Calculated properties

compound, space group, system, theory, remark, ΔHf [eV per atom]
LiPt7, Fm-3m, -, DFT-PBE, -, -0.25
Bi2S3, -, nanosheet, SevenNet-0+D3(BJ) (machine-learned potential), -, -0.41
WHfO4, C2/m, -, DFT-PBE, -, -2.48
CuSe3, P4/mmm, -, PBE+D3(BJ), -, 0.13
W2ZrC3, P-3m1, -, LAK, doubtful: it includes the strain energy of another functional's geometry, -0.14
HgMgSeTe, P3m1, -, PET-MAD-S 1.6 (machine-learned potential), -, -0.70
EuMg5SrSi3, P4mm, -, PBE+U, -, -0.28
Hf2NbTiO8, P-42m, -, MACE-MPA-0 (machine-learned potential), -, -3.28
Cu2InScO4, P-3m1, -, DFT (LDA), -, -1.96
Zn4MgS5, R3m, -, PBE+D3(BJ), doubtful: it includes the strain energy of another functional's geometry, -0.98
LiOsGe2O6, Fm-3m, -, DFT-PBE, -, -0.88
Lu4Sb3P, Pm-3m, -, revTPSS, -, -1.14